First-principles data

[r²SCAN] Mn2IrGa (P4/mmm): interband ε2 (3 eV) = 20, interband ε2 (5 eV) = 9.1
[r²SCAN] Y2CoAu (P4/mmm): interband ε2 (3 eV) = 10, interband ε2 (5 eV) = 8.8
[r²SCAN] Mg15In (P-6m2): interband ε2 (0.5 eV) = 154, interband ε2 (0.75 eV) = 111, interband ε2 (1 eV) = 88, interband ε2 (1.25 eV) = 49, interband ε2 (1.5 eV) = 25, interband ε2 (2 eV) = 9.4
[r²SCAN] BaZnIn2Ge (Imm2): interband ε2 (0.5 eV) = 46, interband ε2 (0.75 eV) = 26, interband ε2 (1 eV) = 22, interband ε2 (1.25 eV) = 23, interband ε2 (1.5 eV) = 27, interband ε2 (2 eV) = 25
[r²SCAN] La3Ni7Pd2 (R-3m): interband ε2 (0.5 eV) = 62, interband ε2 (0.75 eV) = 43, interband ε2 (1 eV) = 47, interband ε2 (1.25 eV) = 39, interband ε2 (1.5 eV) = 32, interband ε2 (2 eV) = 25
[r²SCAN] PdAu (C2/m): interband ε2 (3 eV) = 11, interband ε2 (5 eV) = 5.2
[r²SCAN] Cu2ZnSi (R3m): interband ε2 (3 eV) = 16, interband ε2 (5 eV) = 7.8
[r²SCAN] Sc6Ge2SiS3 (C2/m): interband ε2 (3 eV) = 9.3, interband ε2 (5 eV) = 7.0
[r²SCAN+rVV10] rock-salt LaP (Fm-3m): interband ε2 (3 eV) = 7.4, interband ε2 (5 eV) = 6.7
[r²SCAN] Zr4Pd2N (Fd-3m): interband ε2 (3 eV) = 15, interband ε2 (5 eV) = 9.1
[r²SCAN] antiperovskite Fe3PdN: interband ε2 (0.5 eV) = 47, interband ε2 (0.75 eV) = 37, interband ε2 (1 eV) = 19, interband ε2 (1.25 eV) = 23, interband ε2 (1.5 eV) = 21, interband ε2 (2 eV) = 16
[r²SCAN] Cu3Au-type Zr3In: interband ε2 (3 eV) = 15, interband ε2 (5 eV) = 5.0
[r²SCAN] Ca2NiCu3Sb4 (P-4m2): interband ε2 (3 eV) = 11, interband ε2 (5 eV) = 6.6
[r²SCAN] EuPaP2 (R-3m): interband ε2 (3 eV) = 9.9, interband ε2 (5 eV) = 6.3
[r²SCAN] Y2Pd4In3 (Cmce): interband ε2 (3 eV) = 8.6, interband ε2 (5 eV) = 6.5
[r²SCAN] MnP-type PdGe (Pnma): interband ε2 (3 eV) = 15, interband ε2 (5 eV) = 9.2
[r²SCAN+rVV10] Sr2IrZn (R3m): interband ε2 (0.5 eV) = 17, interband ε2 (0.75 eV) = 23, interband ε2 (1 eV) = 24, interband ε2 (1.25 eV) = 19, interband ε2 (1.5 eV) = 12, interband ε2 (2 eV) = 9.8
[r²SCAN] PtZnGe (F-43m): interband ε2 (0.5 eV) = 17, interband ε2 (0.75 eV) = 44, interband ε2 (1 eV) = 27, interband ε2 (1.25 eV) = 17, interband ε2 (1.5 eV) = 9.0, interband ε2 (2 eV) = 4.5
[r²SCAN] Mg2GaAl2 (Cmmm): interband ε2 (0.5 eV) = 71, interband ε2 (0.75 eV) = 60, interband ε2 (1 eV) = 47, interband ε2 (1.25 eV) = 41, interband ε2 (1.5 eV) = 48, interband ε2 (2 eV) = 22
[r²SCAN+rVV10] Pd2PtBi6 (P-31m): interband ε2 (0.5 eV) = 122, interband ε2 (0.75 eV) = 66, interband ε2 (1 eV) = 51, interband ε2 (1.25 eV) = 52, interband ε2 (1.5 eV) = 38, interband ε2 (2 eV) = 24
[r²SCAN] NiCrN2 (I-42d): interband ε2 (0.5 eV) = 31, interband ε2 (0.75 eV) = 28, interband ε2 (1 eV) = 23, interband ε2 (1.25 eV) = 25, interband ε2 (1.5 eV) = 17, interband ε2 (2 eV) = 16
[r²SCAN+rVV10] Sb4PTe7 (P-3m1): interband ε2 (0.5 eV) = 37, interband ε2 (0.75 eV) = 60, interband ε2 (1 eV) = 51, interband ε2 (1.25 eV) = 81, interband ε2 (1.5 eV) = 81, interband ε2 (2 eV) = 45
[r²SCAN] LaNi2Si2 (I4/mmm): interband ε2 (3 eV) = 12, interband ε2 (5 eV) = 10
[r²SCAN] Ba2Cu3Ge5 (Ibam): interband ε2 (3 eV) = 13, interband ε2 (5 eV) = 7.5